Computed values

| compound | symmetry | case | method | result | measured |
|---|---|---|---|---|---|
| Zn5BeSe4Br4 | P-42m | - | HSEsol | theoretical minimum direct energy gap 3.42 eV; ρ_calc 4.62 g/cc; ΔE vs. competing phases 20 meV atom⁻¹ | - |
| In3AsS3 | Cm | - | r2SCAN+rVV10 | theoretical minimum direct energy gap 0.81 eV | - |
| CaAlB3O7 | Pc | - | DFT (r2SCAN) | theoretical minimum direct energy gap 6.61 eV | - |
| K2BaOs4O12 | R-3 | - | hybrid DFT (HSE06) | theoretical minimum direct energy gap 2.31 eV | - |
| copper iron selenide CuFeSe2 | P-4m2 | - | HSEsol | theoretical minimum direct energy gap 1.41 eV; theoretical E_g (with SOC) 1.26 eV; ρ_calc 5.52 g/cc; ΔE vs. competing phases 27 meV atom⁻¹ | CuFeSe2 (eskebornite, Pm-3m): density 5.44 g/cm³ (calculated from X-ray cell) |
| mercury nickel oxide Hg2Ni3O8 | C2/m | - | r2SCAN+U | theoretical minimum direct energy gap 0.72 eV | - |
| copper beryllium telluride Cu2Be13Te14 | R3m | - | hybrid DFT (HSE06) | theoretical minimum direct energy gap 2.19 eV | - |
| Mg3Be2O2N2 | R-3m | - | hybrid DFT (HSE06) | theoretical minimum direct energy gap 5.12 eV; ρ_calc 3.36 g/cc; ΔE vs. competing phases 3 meV atom⁻¹ | - |
| CaTa3ON5 | P32 | - | hybrid DFT (HSE06) | theoretical minimum direct energy gap 3.21 eV; ρ_calc 9.16 g/cc | - |
| calcium tin telluride CaSn4Te5 | R-3m | - | hybrid DFT (HSE06) | theoretical minimum direct energy gap 0.57 eV | - |
| BaLa4Si3O13 | P-6 | - | hybrid DFT (HSE06) | theoretical minimum direct energy gap 6.26 eV | - |
| Mg2Hg2Te3I2 | P-3m1 | - | hybrid DFT (HSE06) | theoretical minimum direct energy gap 0.72 eV | - |
| LaGaTeO6 | P312 | - | hybrid DFT (HSE06) | theoretical minimum direct energy gap 5.29 eV; theoretical E_g (with SOC) 5.15 eV | - |
| SbAs9Cl26 | P1 | - | hybrid DFT (HSE06) | theoretical minimum direct energy gap 2.25 eV | - |
| B2AsP | P-4m2 | - | hybrid DFT (HSE06) | theoretical minimum direct energy gap 1.99 eV | - |
| BaZnSiO4 | P6_3 | - | r2SCAN+rVV10 | theoretical minimum direct energy gap 4.27 eV | - |
| (SF3)(BF4) | Pnma | - | hybrid DFT (HSE06) | theoretical minimum direct energy gap 7.60 eV | - |
| Mg4B6O13 | I-43m | - | DFT (r2SCAN) | theoretical minimum direct energy gap 5.78 eV | - |
| sodium thallium palladium selenide Na3TlPd10Se12 | Amm2 | - | hybrid DFT (HSE06) | theoretical minimum direct energy gap 1.28 eV; ρ_calc 6.08 g/cc | - |
| Mg3MoO6 | R3 | - | hybrid DFT (HSE06) | theoretical minimum direct energy gap 4.02 eV | - |
| zinc beryllium sulfide Zn3BeS4 | R3m | - | r2SCANh | theoretical minimum direct energy gap 3.84 eV; ρ_calc 3.78 g/cc; ΔE vs. competing phases 39 meV atom⁻¹ | - |
| WTe3O9 | P31c | - | r2SCAN+rVV10 | theoretical minimum direct energy gap 3.32 eV | - |
| spinel Ni2GeO4 | - | - | hybrid DFT (HSE06) | theoretical minimum direct energy gap 3.88 eV; theoretical E_g (with SOC) 3.87 eV | - |
| Lu4Pt3GeO14 | R-3m | spin-restricted | r2SCAN+U | theoretical minimum direct energy gap 2.55 eV | - |